DFT results

Within r2SCAN meta-GGA, TiTa2Mo [Immm] is found to have a calculated density of 12.26 g cm⁻³, an energy above the convex hull of competing phases of 52 meV/atom, a cohesion energy of 6.62 eV/atom and a density of states at the Fermi energy of 1.01 per eV per atom.
In2 N1 Zr3 [P4132] was studied in r2SCAN meta-GGA, where its calculated density equals 7.84 g cm⁻³, its energy above the convex hull of competing phases equals 102 meV/atom, its cohesion energy equals 5.30 eV/atom and its density of states at the Fermi energy equals 0.59 per eV per atom.
O5 Sb1 Ta1 [C2/c] was studied in r²SCAN+rVV10, where its calculated density equals 7.51 g cm⁻³, its energy above the convex hull of competing phases equals 19 meV/atom and its cohesion energy equals 5.94 eV/atom.
Within r2SCAN meta-GGA, Al5 As3 Se3 [Pmm2] is found to have a calculated density of 3.75 g cm⁻³, an energy above the convex hull of competing phases of 6 meV/atom and a cohesion energy of 3.90 eV/atom.
Ag1 Mn3 [Pm-3m] was studied in r2SCAN meta-GGA, where its calculated density equals 7.19 g cm⁻³, its energy above the convex hull of competing phases equals 106 meV/atom, its cohesion energy equals 3.06 eV/atom and its density of states at the Fermi energy equals 0.59 per eV per atom.
Within r2SCAN meta-GGA, Fe3 Ga1 Sc2 [R-3m] is found to have a calculated density of 5.96 g cm⁻³, an energy above the convex hull of competing phases of 22 meV/atom, a cohesion energy of 4.44 eV/atom and a density of states at the Fermi energy of 0.61 per eV per atom.
Bi1 O5 Rb1 Sr2 [Immm] was studied in r2SCAN meta-GGA, where its calculated density equals 5.88 g cm⁻³, its energy above the convex hull of competing phases equals -25 meV/atom and its cohesion energy equals 4.41 eV/atom.
Ba2 Sb3 Zn2 [C2/m] was studied in r²SCAN+rVV10, where its calculated density equals 5.84 g cm⁻³, its energy above the convex hull of competing phases equals 20 meV/atom, its cohesion energy equals 3.13 eV/atom and its density of states at the Fermi energy equals 0.02 per eV per atom.